DFT results

Formula, Symmetry, System, Method, Result
As1 Nd1 O1 Zn1, #129, -, a relaxation time of 10 fs in r²SCAN with spin-orbit coupling, "n-type PF_max (600 K, τ = 10 fs) 13.7 μW/(cm K²); peak thermoelectric power factor (PF) for holes at 600 K with a constant relaxation time of 10 fs 34.7 μW/(cm K²)"
H4 Li2 Mg1, #55, -, "Boltzmann transport at a constant relaxation time (r²SCAN's bands fitted to HSE06's, with spin-orbit coupling)", "n-type PF_max (600 K, τ = 10 fs) 16.2 μW/(cm K²); n-type PF_max (best axis, 600 K, τ = 10 fs) 21.4 μW/(cm K²); peak thermoelectric power factor (PF) for holes at 600 K with a constant relaxation time of 10 fs 50.9 μW/(cm K²); p-type PF_max (best axis, 600 K, τ = 10 fs) 82.5 μW/(cm K²); inertial (conductivity) effective mass at 10²¹ electrons/cm³ and 600 K 0.60 m_e; thermopower at 600 K for electron doping of 10²¹ cm⁻³ within the constant scattering time approximation -62 uV/K"
rutile SnO2, -, "temperature: 600, doping: 20", a relaxation time of 10 fs in r²SCAN with spin-orbit coupling, "n-type PF_max (600 K, τ = 10 fs) 5.4 μW/(cm K²); peak thermoelectric power factor (PF) for holes at 600 K with a constant relaxation time of 10 fs 13.4 μW/(cm K²)"
Ge1 In1 Te1, #164, "temperature: 600, doping: 20", a relaxation time of 10 fs in r²SCAN with spin-orbit coupling, "n-type PF_max (600 K, τ = 10 fs) 6.1 μW/(cm K²); peak thermoelectric power factor (PF) for holes at 600 K with a constant relaxation time of 10 fs 7.2 μW/(cm K²)"
Cl3 Y2, #12, -, "Boltzmann transport at a constant relaxation time (r²SCAN's bands fitted to HSE06's, with spin-orbit coupling)", "n-type PF_max (600 K, τ = 10 fs) 27.3 μW/(cm K²); n-type PF_max (best axis, 600 K, τ = 10 fs) 69.7 μW/(cm K²); peak thermoelectric power factor (PF) for holes at 600 K with a constant relaxation time of 10 fs 10.7 μW/(cm K²); p-type PF_max (best axis, 600 K, τ = 10 fs) 20.4 μW/(cm K²); n-type conductivity mass at 600 K and a doping level of 10²⁰ cm⁻³ 2.23 m_e; Seebeck coefficient at 600 K and an electron concentration of 10²⁰ cm⁻³ in the constant relaxation time approximation -339 uV/K"
Ba1 Li1 P1, #187, -, a relaxation time of 10 fs in r²SCAN with spin-orbit coupling, "n-type PF_max (600 K, τ = 10 fs) 63.1 μW/(cm K²); peak thermoelectric power factor (PF) for holes at 600 K with a constant relaxation time of 10 fs 20.8 μW/(cm K²)"
Cl1 Cu1, #152, "temperature: 600, doping: 21", a relaxation time of 10 fs in r²SCAN with spin-orbit coupling, "n-type PF_max (600 K, τ = 10 fs) 9.6 μW/(cm K²); peak thermoelectric power factor (PF) for holes at 600 K with a constant relaxation time of 10 fs 30.2 μW/(cm K²)"
Lu1 N4 Nd3, #123, "temperature: 600, doping: 20", a relaxation time of 10 fs in r²SCAN with spin-orbit coupling, "n-type PF_max (600 K, τ = 10 fs) 19.5 μW/(cm K²); peak thermoelectric power factor (PF) for holes at 600 K with a constant relaxation time of 10 fs 71.0 μW/(cm K²)"
Al1 H1 Sn1 Sr1, #156, "temperature: 600, doping: 20", a relaxation time of 10 fs in r²SCAN with spin-orbit coupling, "n-type PF_max (600 K, τ = 10 fs) 49.6 μW/(cm K²); peak thermoelectric power factor (PF) for holes at 600 K with a constant relaxation time of 10 fs 12.8 μW/(cm K²)"
vacancy-ordered double perovskite Rb2PdCl6, Fm-3m, -, a relaxation time of 10 fs in r²SCAN with spin-orbit coupling, "n-type PF_max (600 K, τ = 10 fs) 23.2 μW/(cm K²); peak thermoelectric power factor (PF) for holes at 600 K with a constant relaxation time of 10 fs 42.8 μW/(cm K²)"
K1 Li3 Se4 Ti1, #160, "temperature: 600, doping: 21", a relaxation time of 10 fs in r²SCAN with spin-orbit coupling, "n-type PF_max (600 K, τ = 10 fs) 25.5 μW/(cm K²); peak thermoelectric power factor (PF) for holes at 600 K with a constant relaxation time of 10 fs 29.8 μW/(cm K²)"
C2 Cl1 Sc3, #164, "temperature: 600, doping: 21", a relaxation time of 10 fs in r²SCAN with spin-orbit coupling, "n-type PF_max (600 K, τ = 10 fs) 33.5 μW/(cm K²); peak thermoelectric power factor (PF) for holes at 600 K with a constant relaxation time of 10 fs 82.1 μW/(cm K²)"
RbK2As, Fm-3m, "temperature: 600, doping: 21", a relaxation time of 10 fs in r²SCAN with spin-orbit coupling, "n-type PF_max (600 K, τ = 10 fs) 4.5 μW/(cm K²); peak thermoelectric power factor (PF) for holes at 600 K with a constant relaxation time of 10 fs 44.6 μW/(cm K²)"
O4 Pt1 U1, #12, "temperature: 600, doping: 20", a relaxation time of 10 fs in r²SCAN with spin-orbit coupling, "n-type PF_max (600 K, τ = 10 fs) 13.0 μW/(cm K²); peak thermoelectric power factor (PF) for holes at 600 K with a constant relaxation time of 10 fs 42.3 μW/(cm K²)"
stannite Cu2CdSiTe4, I-42m, "temperature: 600, doping: 20", a relaxation time of 10 fs in r²SCAN, "n-type PF_max (600 K, τ = 10 fs) 14.2 μW/(cm K²); peak thermoelectric power factor (PF) for holes at 600 K with a constant relaxation time of 10 fs 40.7 μW/(cm K²)"
O6 Os1 Pb1 Tl2, #148, -, "Boltzmann transport at a constant relaxation time (r²SCAN's bands fitted to HSE06's, with spin-orbit coupling)", "n-type PF_max (600 K, τ = 10 fs) 43.3 μW/(cm K²); n-type PF_max (best axis, 600 K, τ = 10 fs) 69.7 μW/(cm K²); peak thermoelectric power factor (PF) for holes at 600 K with a constant relaxation time of 10 fs 43.7 μW/(cm K²); p-type PF_max (best axis, 600 K, τ = 10 fs) 51.0 μW/(cm K²); thermopower of the undoped material at 600 K 199 uV/K; inertial (conductivity) effective mass at 10²¹ electrons/cm³ and 600 K 1.07 m_e"
As2 Se3, #166, "temperature: 600, doping: 20", r²SCAN with spin-orbit coupling, "n-type PF_max (600 K, τ = 10 fs) 49.5 μW/(cm K²); p-type conductivity mass at 600 K and a doping level of 10²⁰ cm⁻³ 0.32 m_e; peak thermoelectric power factor (PF) for holes at 600 K with a constant relaxation time of 10 fs 51.8 μW/(cm K²); p-type PF_max (best axis, 600 K, τ = 10 fs) 56.4 μW/(cm K²)"
Nb1 Te4 Tl3, #217, "temperature: 600, doping: 21", a relaxation time of 10 fs in r²SCAN with spin-orbit coupling, "n-type PF_max (600 K, τ = 10 fs) 52.0 μW/(cm K²); peak thermoelectric power factor (PF) for holes at 600 K with a constant relaxation time of 10 fs 57.1 μW/(cm K²)"